Computed values

PET-MAD-S 1.6+D3(BJ) (machine-learned potential) gives Cu₂HgSiTe₄ (space group Pmn2₁) a bulk modulus of 55 GPa. PET-OMat-S (machine-learned potential) predicts that Cd substituting for Zn (site 4 of 5) in ZnO (space group P3m1) (1 in 15) has a substitution energy of 1.05 eV. DFT (r2SCAN) predicts that the (100) surface plane of Ir₈Ni₂V (space group C2/m) (13.0 Å film) has a density of states within about 0.2 eV of the Fermi level of 1.006 states/eV per atom. HISS predicts that a (110) film of Fe2Ge (about 11 Å thick) has a magnetic moment of 1.93 μB per atom.